Calculated properties

Within r²SCAN on HSE06 geometries, Ge_Si–Vac_Si in β-silicon nitride (charge -1, spin 1/2, about C1 symmetry, nucleus: N with 3 Si at 1.73 to 1.75 Å, 2.84 Å from the atom with the most spin) (remark: in a test radical the isotropic part was over 25% off the all-electron value) is found to have an a_iso(¹⁴N) of 3.31 MHz and an axial part b of the ¹⁴N hyperfine interaction (A∥ = a_iso + 2b) of 1.53 MHz.